First-principles data

HSE06 on r2SCAN+rVV10 geometries gives a bilayer of H-MoSeTe (Se-Mo-Te from the bottom) on H-MoSeTe (Te-Mo-Se from the bottom) in AbA BaB stacking (stacking notation starts at the bottom, capitals mark anions) (remark: not checked against measurements) an E$_v$(Γ) vs. top-surface vacuum level of -4.555 eV, a VBM weight on layer 1 from the bottom of 50 %, a VBM weight on layer 2 from the bottom of 50 %, a conduction band minimum at K relative to the top vacuum level of -3.366 eV, a layer-projected weight of the conduction band minimum (CBM) on layer 1 from the bottom of 50 % and a layer-projected weight of the conduction band minimum (CBM) on layer 2 from the bottom of 50 %.
rev-vdW-DF2 predicts that the AbC BcA-stacked SnSSe/SnSe$_2$ heterobilayer with SnSSe on top, ordered Se-Sn-S from the bottom (sites labeled bottom to top, uppercase for anions and lowercase for cations, strained to the same lattice parameter) (remark: not checked against measurements) has a VB edge position relative to E$_{vac}$ on the upper side of -6.383 eV and an energy of the conduction band bottom with the top-side vacuum level set to zero of -5.971 eV.
r2SCAN+rVV10 gives a GaSe multilayer of 4 layers with stacking sequence AbbA, CaaC, AccA, CaaC (stacking notation starts at the bottom, capitals mark anions) (remark: not checked against measurements) a valence-band maximum (VBM) energy referenced to the upper vacuum level, at a fraction 0.07 of the path from Γ to K of -5.497 eV, a VBM weight on layer 1 from the bottom of 15 %, a VBM weight on layer 2 from the bottom of 36 %, a VBM weight on layer 3 from the bottom of 35 %, a VBM weight on layer 4 from the bottom of 14 % and a CBM energy at the Γ point referenced to the top-surface vacuum level of -3.775 eV.
rev-vdW-DF2 with spin-orbit coupling gives PtSSe (Se-Pt-S from the top) on GaS in the AbbA CaB stacking (sites labeled bottom to top, uppercase for anions and lowercase for cations, strained to the same lattice parameter) (remark: not checked against measurements) a valence-band maximum (VBM) energy referenced to the upper vacuum level, at a fraction 0.25 of the path from Γ to K of -5.347 eV, a VBM weight on layer 1 from the bottom of 38 %, a VBM weight on layer 2 from the bottom of 62 %, a conduction band edge at a fraction 0.76 of the path from Γ to K with respect to the vacuum level above the slab of -4.327 eV, a layer-projected weight of the conduction band minimum (CBM) on layer 1 from the bottom of 1 % and a layer-projected weight of the conduction band minimum (CBM) on layer 2 from the bottom of 99 %.
LDA predicts that 5-layer MoSe$_2$ in AbA BcB CaC BcB AbA stacking (stacking notation starts at the bottom, capitals mark anions) (remark: not checked against measurements) has a VB edge position relative to E$_{vac}$ on the upper side of -5.081 eV and an energy of the conduction band bottom with the top-side vacuum level set to zero of -4.271 eV.
LDA predicts that a stack of two identically oriented CdCl$_2$ monolayers arranged as AbC AbC (stacking notation starts at the bottom, capitals mark anions) (remark: not checked against measurements) has a VB edge position relative to E$_{vac}$ on the upper side of -7.953 eV and an energy of the conduction band bottom with the top-side vacuum level set to zero of -4.254 eV.
HSE06 on r2SCAN+rVV10 geometries predicts that a bilayer of ZrSSe (S-Zr-Se from the bottom) on ZrS$_2$ in AbC AcB stacking (sites labeled bottom to top, uppercase for anions and lowercase for cations, strained to the same lattice parameter) (remark: not checked against measurements) has an E$_v$(Γ) vs. top-surface vacuum level of -6.410 eV, a VBM weight on layer 1 from the bottom of 0.00 %, a VBM weight on layer 2 from the bottom of 100 %, an energy of the conduction band bottom at M with the top-side vacuum level set to zero of -5.093 eV, a layer-projected weight of the conduction band minimum (CBM) on layer 1 from the bottom of 83 % and a layer-projected weight of the conduction band minimum (CBM) on layer 2 from the bottom of 17 %.
rev-vdW-DF2 with spin-orbit coupling gives a 4-layer stack of WSi2N4 in AbBcBbA CaAbAaC AbBcBbA BcCaCcB stacking (stacking notation starts at the bottom, capitals mark anions) (remark: not checked against measurements) an E$_v$(Γ) vs. top-surface vacuum level of -5.060 eV, a VBM weight on layer 1 from the bottom of 6 %, a VBM weight on layer 2 from the bottom of 87 %, a VBM weight on layer 3 from the bottom of 7 %, a VBM weight on layer 4 from the bottom of 0.00 % and a conduction band minimum at K relative to the top vacuum level of -3.319 eV.
LDA gives a bilayer of GaSe-type Ga2SeTe (Te-Ga-Ga-Se from the bottom) on SnSe2 in AbC AccA stacking (sites lettered from the bottom, anions in capitals, strained to a common lattice) (remark: not checked against measurements; rough, as the gap is nearly or fully closed) a VB edge position relative to E$_{vac}$ on the upper side of -5.316 eV and an energy of the conduction band bottom with the top-side vacuum level set to zero of -5.329 eV.